1. low-density a-InGaZnO4 (ρ = 5.24 g/cm³), O atom (neighbours Ga at 1.88 Å (which has 4 O), Zn at 1.95 Å (4 O), In at 2.13 Å (6 O), Zn at 2.16 Å (4 O)), quenched, defect-free, sample ID 7, 1 eV broadening applied, energy calibrant: measured ZnO peak: r2SCAN with a full core hole (remark: such values missed their lab check; a learned potential made the glass) oxygen K-edge photoabsorption onset (defined by σ reaching 0.25 Mb) 532.15 eV, centroid energy of the O K-edge absorption spectrum between 528 and 548 eV 538.65 eV, energy position of peak 1 of 2 in the O K-edge X-ray absorption near-edge structure 534.7 eV, O K-edge photoabsorption peak location (no. 2 of 2) 538.4 eV
2. amorphous In-Ga mixed oxide with a molar In-to-Ga ratio of 1:5, O atom (neighbours Ga at 1.84 Å (which has 5 O), Ga at 1.98 Å (5 O), In at 2.07 Å (6 O)), quenched, defect-free, sample ID 1, 1 eV broadening applied, energy calibrant: measured ZnO peak: r2SCAN with half a core hole (remark: such values missed their lab check; a learned potential made the glass) oxygen K-edge photoabsorption onset (defined by σ reaching 0.25 Mb) 532.14 eV, centroid energy of the O K-edge absorption spectrum between 528 and 548 eV 539.26 eV, energy position of peak 1 of 3 in the O K-edge X-ray absorption near-edge structure 534.2 eV, O K-edge photoabsorption peak location (no. 2 of 3) 540.5 eV, hν at O K-edge XAS peak 3 of 3 542.0 eV